Calculated properties

r2SCAN meta-GGA run on tetragonal Ba3Hf2O7 (I4/mmm, #139) finished: electrons' distance to the next band at their edge = 0.19 eV, holes' least distance to the next band, among the states near their edge = 0.00 eV, hole mass in the lightest direction = 1.48 mₑ, hole mass in the heaviest direction = 4.80 mₑ, distance from the holes' edge to the other spin's = 0.00 eV, holes' distance to the next band at their edge = 0.25 eV
r2SCAN meta-GGA run on tetragonal CuCd2InS4 (I-42m, #121) finished: electrons' distance to the next band at their edge = 2.15 eV, holes' least distance to the next band, among the states near their edge = 0.00 eV, hole mass in the lightest direction = 1.16 mₑ, hole mass in the heaviest direction = 1.31 mₑ, distance from the holes' edge to the other spin's = 0.00 eV, holes' distance to the next band at their edge = 0.06 eV
r2SCAN meta-GGA run on CuTaO3 (R-3c) finished: electrons' distance to the next band at their edge = 1.01 eV, holes' least distance to the next band, among the states near their edge = 0.00 eV, hole mass in the lightest direction = 2.94 mₑ, hole mass in the heaviest direction = 5.75 mₑ, distance from the holes' edge to the other spin's = 0.00 eV, holes' distance to the next band at their edge = 0.18 eV
r2SCAN+rVV10 run on orthorhombic Ba2CdS3 (Pnma, #62) finished: electrons' distance to the next band at their edge = 0.10 eV, holes' least distance to the next band, among the states near their edge = 0.00 eV, hole mass in the lightest direction = 0.89 mₑ, hole mass in the heaviest direction = 3.58 mₑ, distance from the holes' edge to the other spin's = 0.00 eV, holes' distance to the next band at their edge = 0.06 eV